First-principles data

We ran MACE-MPA-0 (machine-learned potential) on La2Ni4ZnGa3 (P-4m2) (-1.2% uniaxial strain parallel to [110]) and found that its ΔE vs. the undeformed cell is 0.193 meV/atom and its tension-positive uniaxial stress is -0.295 GPa.
When Ru2Ir9Co (P4/mmm) (+0.5% biaxial strain in the (100) plane) is calculated with SevenNet-l3i5 (machine-learned potential), the ΔE vs. the undeformed cell is 0.785 meV/atom and the direction-averaged in-plane stress σip (positive for tension) is 1.719 GPa.
We ran rev-vdW-DF2 on TiMnTe4 (P-3m1) (+3% biaxial strain parallel to (0001), zero out-of-plane strain) and found that its ΔE vs. the undeformed cell is 11.70 meV/atom and its direction-averaged in-plane stress σip (positive for tension) is 2.473 GPa.
When TaVSi2As2 (P4mm) ((110) biaxial strain, ε = +1.2%) is calculated with PET-OMAD-S (machine-learned potential), the ΔE vs. the undeformed cell is 5.016 meV/atom and the direction-averaged in-plane stress σip (positive for tension) is 4.341 GPa.